Computed values

gaseous Mo(Me-amd), name: (N,N'-dimethylacetamidinato)molybdenum; ωB97X-D3(BJ); shortest center-to-ligand Mo-N distance 2.058 Å; maximum Mo–N distance (central atom to ligand) 2.363 Å; ∠N–Mo–N 60 °
single gas-phase pair of neutral Ni and Rh atoms, head-on approach along the lowest potential curve found, at the stated c.m. energy; scalar-relativistic Hartree-Fock (remark: not checked against measurements); classical turning point at 3 eV 1.921 Å; classical turning point at 10 eV 1.607 Å; classical turning point at 30 eV 1.323 Å; classical turning point at 100 eV 1.042 Å; classical turning point at 300 eV 0.814 Å; classical turning point at 1000 eV 0.605 Å
gas-phase reaction TeH(iPr) → TeH + iPr; ωB97M(2)//PBE0-D3(BJ) (remark: spin-orbit coupling is treated only roughly); bond strength as the dissociation enthalpy at T = 298 K 212.1 kJ/mol
decomposition of surface-bound Co(PF₃)₄ to surface-bound Co(PF₃)₃ and PF₃ on silicon-terminated CoSi₂(111); rev-vdW-DF2 (remark: this method puts whole depositions too far uphill; the surface itself rearranges); ΔE_rxn (species adsorbed separately) -1.87 eV
the reaction MoI4(g) → Mo(s) + 2 I2(g); RPBE//rev-vdW-DF2 (remark: this method missed its lab check, putting depositions too far uphill); electronic reaction energy ΔEr 1.28 eV; free energy change of the reaction at 200 °C, 1 bar of each gas 0.78 eV; free energy change of the reaction at 300 °C, 1 bar of each gas 0.69 eV; free energy change of the reaction at 400 °C, 1 bar of each gas 0.60 eV
Ge dangling bond (backed by two Ge and one Si) with added H near the interface of SiO2 on relaxed Si0.25Ge0.75(001), depth in Si₀.₂₅Ge₀.₇₅ = 0.5 Å, relative to interface 2; DFT (r2SCAN) (remark: one site in one model; a lower structure may be missing; the same calculation in HSE06 missed its lab check); binding energy (positive if bound) relative to interstitial H 8.6 Å into the Si0.25Ge0.75 (Fermi level at the VBM of Si0.25Ge0.75) 2.16 eV; binding energy (positive if bound) relative to interstitial H 8.6 Å into the Si0.25Ge0.75 (Fermi level at mid-gap of Si0.25Ge0.75) 2.15 eV; binding energy (positive if bound) relative to interstitial H 8.6 Å into the Si0.25Ge0.75 (Fermi level at the CBM of Si0.25Ge0.75) 1.68 eV
IGZO (ZnInGaO₄) (#160), As atom occupying an In lattice site, ordered cell, defect charge +2, defect density 1e20 cm⁻³, scattering by free carriers not included; HSE06 (partly with r²SCAN force constants) + T-matrix and Boltzmann transport (remark: the same calculation in r2SCAN missed its lab check on dopants that give free carriers; the real, disordered material conducts heat much less well); average defect scattering rate of 0.5 THz phonons from mass contrast alone 0.0017 ns⁻¹; average defect scattering rate of 1 THz phonons from mass contrast alone 0.027 ns⁻¹; average defect scattering rate of 1.5 THz phonons from mass contrast alone 0.14 ns⁻¹; average defect scattering rate of 2 THz phonons from mass contrast alone 0.40 ns⁻¹; average defect scattering rate of 3 THz phonons from mass contrast alone 11 ns⁻¹; average defect scattering rate of 4 THz phonons from mass contrast alone 8.2 ns⁻¹
amorphous Ga2O3, Ga atom (neighbours O at 1.88, 1.90 and 1.92 Å; H at 1.71 Å; nearest metal Ga at 3.10 Å; 1.71 Å from the defect) at an O vacancy holding one H (charge 0; as H on metal; the missing O was bonded to 3 Ga; nearest metals Ga at 1.8 Å, Ga at 1.8 Å, Ga at 1.9 Å, Ga at 3.1 Å and Ga at 3.7 Å); DFT (r2SCAN) (remark: a learned potential made the glass; this form is never the stable one in HSE06); s contribution to the local spin moment in the PAW sphere 0.013 electrons; l = 1 projected spin population in the atom's PAW augmentation sphere 0.022 electrons; nd↑ − nd↓ in the atom's PAW sphere 0.010 electrons
monoclinic HfO2 (P21/c), Y on Hf's site next to a vacancy of O, charge 0, spin 1/2, on the O site with 3 Hf at a mean 2.08 Å, about C1 symmetry, nucleus: O with 3 Hf at 2.10 to 2.26 Å and 1 Y at 2.29 Å, 4.5 Å from the atom with the most spin; hybrid DFT (HSE06); ¹⁷O HFC principal value Aii (lowest in magnitude) -4.30 MHz; ¹⁷O principal hyperfine coupling constant (middle by magnitude) -4.47 MHz; oxygen-17 hyperfine interaction tensor eigenvalue farthest from zero -13.9 MHz; core contribution to the ¹⁷O Fermi contact term 1.96 MHz
bare TiN(100), reaction [C6H6N]* + Mo(PhEt)2 → [C6H6N]Mo(PhEt)* + PhEt (Mo(PhEt)2 = bis(ethylbenzene)molybdenum) at a full inhibitor layer of aniline (bound by aniline → C6H6N* + ½ H2; 4.5 per nm²), 1.78 nm² cell; r²SCAN+rVV10 (remark: not checked against measurements; from a constrained structure, not a true saddle); activation barrier from the adsorbed state 6.26 eV
alpha-Al2O3 (R-3c), Si migration by the interstitial mechanism, path: the lowest for long-range travel, charge +4; hybrid DFT (HSE06) (remark: depends on the cell's size; not checked against measurements); migration energy 2.83 eV
the reaction Rh(Me-amd)(CO)2(g) + 5/4 O2(g) → Rh(s) + 2 HCN(g) + 3 CO(g) + CH4(g) + 3/2 H2O(g), Me-amd: N,N'-dimethylacetamidinate; RPBE//rev-vdW-DF2 (remark: this method missed its lab check, putting depositions too far uphill); electronic reaction energy ΔEr -1.16 eV; free energy change of the reaction at 200 °C, 1 bar of each gas -5.21 eV; free energy change of the reaction at 300 °C, 1 bar of each gas -5.96 eV; free energy change of the reaction at 400 °C, 1 bar of each gas -6.71 eV
abstraction reaction TiF₄ + CH₃ → TiF₃ + CH₃F in the gas phase; PW6B95-D3(BJ)//ωB97X-D3(BJ) (remark: the same calculation in ωB97M-V missed its lab check on transition metals' reaction enthalpies); enthalpy of reaction at 298 K 71.4 kJ/mol
bare Cu(111) slab, Ge atom (in Ge2H5; bonded to 3 H and Ge) of reacted Ge2H6 (split into Ge2H5 (on Cu) and H (on Cu)), surface coverage 1.14 nm⁻²; PBEsol ΔSCF on r²SCAN+rVV10 geometries (remark: its lab check passed, but had no case like this; a 3p hole stands in for the 3d one; other products may be lower); Ge 3d5/2 core-electron binding energy (CEBE) from EF on a scale anchored to one measured line 29.65 eV
the aqueous cleavage of the Si-F bond of SiF3-F by NH3, 3 further explicit waters, etchant at 1 mol/L, associative path; DLPNO-CCSD(T)/CBS//B3LYP-D4 plus ωB97M-V/SMD solvation (remark: this method missed its lab check); G(reactant complex) − G(separated reactants) at 25 °C 32.6 kJ/mol; Gibbs energy change from the separated reactants to the first intermediate (adduct) at 25 °C -55.6 kJ/mol; ΔG(TS2, 2 H transfers) vs. separated reactants at 25 °C 1.4 kJ/mol; relative free energy at 25 °C of the adduct formed as the second intermediate, with the sum of the isolated reactants set to zero -2.5 kJ/mol; ΔG‡ for Si-N bond formation via TS3 measured from the separated reactants at 25 °C 18.0 kJ/mol; Gibbs free energy of the third intermediate (adduct) relative to the separated reactants at 25 °C -38.9 kJ/mol
the gas-phase dissociation Rh(PF3)⁻ → Rh⁻ + PF3; ωB97M-V//ωB97X-D3(BJ) (remark: not checked against measurements; unsure, as CCSD(T) disagrees; an atom's spin-orbit lowering may be too small); E_diss at 0 K 2.38 eV
Pca2_1 Hf₀.₅Zr₀.₅O₂(001) ferroelectric capacitor with Co-terminated CoSi₂(001) electrodes under short-circuit boundary conditions, 8 cation planes thick, ordered alloy, fluorite-type CoSi2 strained to fit the film, abrupt single-domain model, polarization counted from cubic fluorite, polarized from bottom to top, with one O vacancy in the outermost layer at the top interface, one per 53 Å², neutral cell; PBEsol on r²SCAN+rVV10 geometries (remark: not checked against measurements; the electrode is strained by up to 5.1%); formation energy of a vacancy with respect to O₂ at 0 K, without correction 4.69 eV
V_O close to the interface in SiO₂/Si(001) model 3, interface 1, depth 2.7 Å into a-SiO₂, 2 silicon neighbors; DFT (r2SCAN) (remark: one site in one model; one charge is only metastable; not converged with the cell's size; the same calculation in HSE06 missed its lab check); defect level (+2/+1) above EV of silicon -0.07 eV; defect level (+2/0) above EV of silicon -1.77 eV
elemental ruthenium (Ru) (#194), (3-1-20) slab, vicinal, unreconstructed, terrace plane: (10-10), terrace termination: short d12, edge termination: 2nd lowest PBEsol energy, min. CN: 5 (Ru); r²SCAN+rVV10 on rescaled PBEsol geometries (remark: not checked against measurements; run without spin, though a magnetic state lies lower); surface energy per unit area 4.0 J/m2
single gas-phase pair of neutral Cu and Y atoms, lowest-energy state found, μ > 0 for Y(δ+) polarity; scalar-relativistic r²SCAN; dipole moment μ at an interatomic distance of 1.2 Å 5.20 D; dipole moment μ at an interatomic distance of 1.3 Å 5.00 D; dipole moment μ at an interatomic distance of 1.4 Å 4.92 D; dipole moment μ at an interatomic distance of 1.5 Å 4.98 D; dipole moment μ at an interatomic distance of 1.6 Å 5.10 D; dipole moment μ at an interatomic distance of 1.8 Å 2.60 D
α-quartz silicon(IV) oxide (#154), C–F complex (C_O–Fᵢ), charge 0, spin 1/2, about C1 symmetry, nucleus: O with 2 Si at 1.61 to 1.62 Å, 2.74 Å from the atom with the most spin; r²SCAN on HSE06 geometries; ¹⁷O CQ -4.89 MHz; spin-up minus spin-down electron count in the atom's Voronoi cell 0.015 electrons
beta-Si3N4 (P63/m), Cr on Si's site, net spin 2 μB at charge 0 and 3 μB at charge -1; HISS (remark: such values missed their lab check); vertical photoluminescence energy for electron capture at charge 0 2.98 eV; E_opt (vertical), electron photoionization to the conduction band from charge -1 4.91 eV; classical (Franck-Condon) emission energy for radiative hole capture at charge -1 1.71 eV; vertical hole photoionization energy of the defect in charge state 0 3.65 eV
Si(100)-2×1 slab with one OH on every dimer atom on one side of the row and one H on every dimer atom on the other, reaction O-H* + SiH3(NiPr2) → O-SiH3* + HNiPr2 (first ligand exchange), 1.18 nm² surface cell; HSE06-D3(BJ)//r²SCAN+rVV10 with a ωB97M-V cluster correction (remark: not checked against measurements); pre-reaction adsorption energy (negative = energetically favorable) -0.71 eV; net energy change from isolated reactants to isolated products -0.81 eV; reaction energy from isolated reactants to adsorbed products (before desorption) -1.21 eV; energy of desorption of the volatile reaction product 0.40 eV
gas-phase dissociation AlCpCl2 → AlCl2 + Cp; CCSD(T)//ωB97X-D3(BJ) (remark: not checked against measurements); BDE(0 K) 3.43 eV
vacancy-compensated Hf-doped zinc-blende AlN (Hf on 6.25% and vacancies on 2.08% of cation sites), no applied stress, one SQS realization with cell contents Al₄₄Hf₃N₄₈; HSE06 on r²SCAN+rVV10 geometries (remark: not checked against measurements); energy relative to the wurtzite phase 68.0 meV per formula unit
Pb substituting for Se in free-standing monolayer 2H-WSe₂; hybrid DFT (HSE06) (remark: such sites, shapes and spins missed their lab check); net spin magnetic moment (q = -1) 1 Bohr magnetons; separation between the Pb atom and its closest neighbour, W, for q = -1 2.99 Å; QB(Pb) at q = -1 0.30 e; net spin magnetic moment (q = -2) 0.0 Bohr magnetons; separation between the Pb atom and its closest neighbour, W, for q = -2 2.93 Å; QB(Pb) at q = -2 0.15 e
surface reaction Ta(CH₃)* + H* → Ta* + CH₄* on the Si-terminated TaSi₂(10-12) surface; optB88-vdW//rev-vdW-DF2 (remark: the same calculation in rev-vdW-DF2 missed its lab check; the saddle is only one stage's, and another may be higher; DFT didn't follow the whole path); energy barrier measured from the isolated adsorbed reactants 1.00 eV
the reaction SiH2N(CH3)2* → SiHN(CH3)2* + H* on W(110); harmonic transition-state theory on r²SCAN+rVV10//rev-vdW-DF2 (remark: the same calculation in rev-vdW-DF2 missed its lab check on barriers); base-10 logarithm of the per-site reverse rate constant in s⁻¹ at 300 °C and unit coverages 9.4
zirconium trialuminide (Al₃Zr) (#139), H interstitial, ZrAl3 prototype, tI16; PBEsol + defect scattering theory (remark: not checked against measurements); orientationally averaged specific residual resistivity (dilute limit) 2.57 μΩ cm per at.%
the gas-phase dissociative electron attachment e⁻ + Si2H5Cl → SiH2Cl + SiH3⁻, parent molecule: chlorodisilane; CCSD(T)//ωB97X-D3(BJ) (remark: not checked against measurements); thermochemical threshold at 0 K 1.87 eV
nickel monoaluminide (NiAl) (#221), uniaxial tension along [111] superimposed on a constant hydrostatic pressure of 4 GPa, other stress components relaxed, stress and strain relative to the hydrostatic state; DFT (r2SCAN) (remark: past the first instability in r2SCAN); [1-10] lateral strain at a longitudinal tensile strain of 15% -3.0 %; [1-10] lateral strain at a longitudinal tensile strain of 17.5% -3.5 %; [1-10] lateral strain at a longitudinal tensile strain of 20% -4.0 %; [1-10] lateral strain at a longitudinal tensile strain of 22.5% -4.5 %; [1-10] lateral strain at a longitudinal tensile strain of 25% -5.0 %; [1-10] lateral strain at a longitudinal tensile strain of 27.5% -5.4 %
the gas-phase reaction Al(C2H5)2(dmap) → Al(C2H5)(dmap) + C2H5, dmap: 1-dimethylamino-2-propoxide; a collision-limit estimate on PBE0-D3(BJ) with Lindemann falloff (remark: not checked against measurements); upper bound on the rate constant as log10(k/s⁻¹), 300 °C, 100 Pa N₂ -9.0